{"compound": "dangling bond on an N atom bonded to two Si atoms close to the interface of nitrided SiO2 with Si(001)", "system": "1.9 Å into the amorphous SiO2 from interface 2, total charge +1, reaction: N-H → bare N + H on a nearby anion", "method": "HSE06", "remark": "one path at one site in one model; a carrier stays in the bands, so the reacting atoms have another charge; not checked against measurements", "forward barrier [eV]": 3.17, "reverse barrier [eV]": 0.65, "reaction energy (final less initial state) [eV]": 2.52}
{"compound": "oxygen vacancy near the interface between amorphous Al2O3 and SnO(001)", "system": "2.7 Å into the amorphous Al2O3 from interface 1, total charge 0, reaction: the O vacancy + H2 → 2 H on its cations", "method": "r2SCAN+rVV10", "remark": "one path at one site in one model; not checked against measurements", "forward barrier [eV]": 0.49}
{"compound": "a Si dangling bond (backed by two Si and one O) near the interface of Al2O3 on Si(001)", "system": "0.6 Å into the Si from interface 1, the upper (001) face of Si against Al2O3, total charge 0, reaction: Si-H + NH3 → Si-NH2 + H2", "method": "RPBE", "remark": "one path at one site in one model; the bonds that change differ from those named; not checked against measurements", "forward barrier [eV]": 0.88}
{"compound": "an O vacancy near the interface of Al2O3 on As-terminated In0.5Ga0.5As(001)", "system": "1.8 Å into the amorphous Al2O3 from interface 1, the upper As-terminated (001) face of In0.5Ga0.5As against Al2O3, total charge +2, reaction: H in the O vacancy + H on a nearby anion → the vacancy + H2", "method": "r2SCAN", "remark": "one path at one site in one model; the H2 is bound to the site; the reactants have a lower arrangement; not checked against measurements", "forward barrier [eV]": 0.54, "reaction energy (final less initial state) [eV]": 0.22}
{"compound": "Ge dangling bond with three Ge back-bonds in the near-interface region of Ge(001) covered by HfO2", "system": "0.7 Å into the Ge from interface 2, the lower (001) face of Ge against HfO2, total charge 0, reaction: Ge-H + H2O → Ge-OH + H2", "method": "RPBE", "remark": "one path at one site in one model; may include a change elsewhere in the stack; not checked against measurements", "forward barrier [eV]": 1.06, "reverse barrier [eV]": 1.79, "reaction energy (final less initial state) [eV]": -0.73}
{"compound": "threefold-coordinated Ga atom with one dangling bond and three N neighbours, near the interface between SiO2 and the polar faces of GaN", "system": "0.7 Å into the GaN from interface 1, the Ga face, (0001), of GaN against SiO2, total charge 0, reaction: Ga• + NH3 → Ga-NH2 + H", "method": "RPBE", "remark": "one path at one site in one model; the released atom ends up bonded, not free; only one step of a longer route, starting from an intermediate; not checked against measurements", "forward barrier [eV]": 1.45, "reverse barrier [eV]": 0.27, "reaction energy (final less initial state) [eV]": 1.18}
{"compound": "O vacancy near the interface of a HfO2 and SiO2 bilayer on Si(110), HfO2 outermost", "system": "0.1 Å into the amorphous HfO2 from interface 2, the first interface of SiO2 with HfO2, total charge +1, reaction: H in the O vacancy → the vacancy + H on a nearby anion", "method": "HSE06", "remark": "one path at one site in one model; an end point may not be fully relaxed; not checked against measurements", "forward barrier [eV]": 3.52, "reverse barrier [eV]": 1.16, "reaction energy (final less initial state) [eV]": 2.36}
{"compound": "SiO2 layer on Si0.5Ge0.5(001) strained to match silicon in-plane", "system": "Si dangling bond (backed by two Si and one Ge, a centre of the Pb family) near the interface, 0.9 Å into the Si0.5Ge0.5 from interface 1, total charge 0, reaction: Si-H + HF → Si-F + H2", "method": "HSE06", "remark": "one path at one site in one model; not checked against measurements", "forward barrier [eV]": 1.60}
{"compound": "Si dangling bond with one O and two C back-bonds close to the interface between a SiO2 overlayer and 3C-SiC(001)", "system": "0.8 Å into the 3C-SiC from interface 1, total charge 0, reaction: Si• + H2 → Si-H + H", "method": "RPBE", "remark": "one path at one site in one model; the reactants have a lower arrangement; no saddle lies above both ends; the same calculation in HSE06 missed its lab check", "forward barrier [eV]": 0.87}
{"compound": "•N≡Ga2Al center near the SiO2 interface with polar Al0.25Ga0.75N surfaces", "system": "0.8 Å into the Al0.25Ga0.75N from interface 2, the N face, (000-1), of Al0.25Ga0.75N against SiO2, total charge 0, reaction: N-H + H′2 → N-H′ + HH′", "method": "RPBE", "remark": "one path at one site in one model; not checked against measurements", "forward barrier [eV]": 2.33, "reverse barrier [eV]": 2.33, "reaction energy (final less initial state) [eV]": 0.00}
{"compound": "As–As bonded As dangling bond with two further Ga back-bonds, close to the Al2O3-on-As-terminated GaAs(001) interface", "system": "1.6 Å into the GaAs from interface 2, the lower As-terminated (001) face of GaAs against Al2O3, total charge 0, reaction: As• + NH3 → As-NH2 + H", "method": "r2SCAN+rVV10", "remark": "one path at one site in one model; the released atom ends up bonded, not free; an end point may not be fully relaxed; the bonds that change differ from those named; more than one step, with one saddle converged; the path dips below its start; the reactants have a lower arrangement; not checked against measurements", "forward barrier [eV]": 0.40}
{"compound": "Si dangling bond back-bonded to three C atoms near the Al2O3/4H-SiC(0001) interface", "system": "0.9 Å into the 4H-SiC from interface 1, the Si face, (0001), of 4H-SiC against Al2O3, total charge 0, reaction: Si-H → bare Si + H on a nearby anion", "method": "HISS", "remark": "one path at one site in one model; the same calculation in HSE06 missed its lab check", "forward barrier [eV]": 2.62, "reverse barrier [eV]": 0.19, "reaction energy (final less initial state) [eV]": 2.42}